Simulation summary

With LDA, we obtain for CaTaNbRu3 (space group I4/mmm) (remark: doubtful: it includes the strain energy of another functional's geometry) an energy of mixing from CaNb2Ru3 and CaTa2Ru3 in the P4/mmm structure of 0.228 meV/atom.